Y<sub>2</sub>Ni<sub>4</sub>CuAs<sub>3</sub> (No. 115)
functional: r2SCAN
n(Y 4d) per atom summed over filled states: 2.2
occupied Y 4d band center relative to the Fermi level: -3.00 eV
n(Ni 3d) per atom summed over filled states: 8.9
occupied Ni 3d band center relative to the Fermi level: -2.09 eV
n(Cu 3d) per atom summed over filled states: 9.7
occupied Cu 3d band center relative to the Fermi level: -3.15 eV

V<sub>4</sub>W<sub>3</sub>Fe (No. 123)
functional: r2SCAN
n(V 3d) per atom summed over filled states: 3.9
occupied V 3d band center relative to the Fermi level: -1.83 eV
n(W 5d) per atom summed over filled states: 5.1
occupied W 5d band center relative to the Fermi level: -2.32 eV
n(Fe 3d) per atom summed over filled states: 6.7
occupied Fe 3d band center relative to the Fermi level: -2.75 eV

Cd<sub>4</sub>MnTe<sub>5</sub> (No. 82)
functional: r2SCAN+rVV10
n(Te 5p) per atom summed over filled states: 5.1
Te 5p-band center vs. VBM (occupied states): -2.03 eV

CsLi<sub>2</sub>BS<sub>3</sub> (No. 62)
functional: r2SCAN
n(Cs 5p) per atom summed over filled states: 6.0
Cs 5p-band center vs. VBM (occupied states): -7.85 eV
n(B 2p) per atom summed over filled states: 2.3
n(S 3p) per atom summed over filled states: 4.9
S 3p-band center vs. VBM (occupied states): -1.69 eV

SrDy<sub>2</sub>CuO<sub>5</sub> (No. 62)
functional: r2SCAN+U
n(Dy 5d) per atom summed over filled states: 1.3
Dy 5d-band center vs. VBM (occupied states): -2.82 eV
n(Cu 3d) per atom summed over filled states: 9.2
Cu 3d-band center vs. VBM (occupied states): -3.55 eV
n(O 2p) per atom summed over filled states: 5.0
O 2p-band center vs. VBM (occupied states): -2.07 eV

Ti<sub>2</sub>I<sub>2</sub>BrCl (No. 31)
functional: r2SCAN+U+rVV10
n(Ti 3d) per atom summed over filled states: 2.7
Ti 3d-band center vs. VBM (occupied states): -1.11 eV
n(I 5p) per atom summed over filled states: 5.4
I 5p-band center vs. VBM (occupied states): -2.92 eV
n(Br 4p) per atom summed over filled states: 5.5
Br 4p-band center vs. VBM (occupied states): -3.79 eV

LaCo<sub>2</sub>C<sub>2</sub> (No. 139)
functional: r2SCAN
n(La 5d) per atom summed over filled states: 2.0
n(La 4f) per atom summed over filled states: 0.2
occupied La 4f band center relative to the Fermi level: -2.10 eV
n(Co 3d) per atom summed over filled states: 7.7
occupied Co 3d band center relative to the Fermi level: -2.98 eV
n(C 2p) per atom summed over filled states: 3.3

MnNi<sub>6</sub>Al<sub>5</sub> (No. 65)
functional: r2SCAN
n(Mn 3d) per atom summed over filled states: 5.6
occupied Mn 3d band center relative to the Fermi level: -3.09 eV
n(Ni 3d) per atom summed over filled states: 8.9
occupied Ni 3d band center relative to the Fermi level: -2.40 eV
n(Al 3p) per atom summed over filled states: 2.5
occupied Al 3p band center relative to the Fermi level: -4.44 eV